DFT results

monoclinic Hf4Si3Ge (#10) / PBEsol / average of the 12 shortest interatomic distances from the Hf site 2.930 angstrom